VFeCo2 (P4/mmm, No. 123); r2SCAN meta-GGA; compression modulus 192 GPa
ZrTa2N (P4/nmm); r2SCAN meta-GGA; compression modulus 216 GPa
K2TaNbTe4 (P-6m2, No. 187); r2SCAN+rVV10; compression modulus 51 GPa
Zn2GaSbN4 (Pna2_1, No. 33); r2SCAN+rVV10; compression modulus 168 GPa
Fe2In2O7 (Fd-3m, No. 227); r2SCAN meta-GGA; compression modulus 228 GPa
Hg(OH)F (mercury(II) hydroxide fluoride) (P2_12_12_1, No. 19); r2SCAN+rVV10; compression modulus 48 GPa
PaVO5 (Pnma, No. 62); r2SCAN meta-GGA; compression modulus 33 GPa
Cs4Rb2MgV2O8Te (P-3m1, No. 164); r2SCAN meta-GGA; compression modulus 26 GPa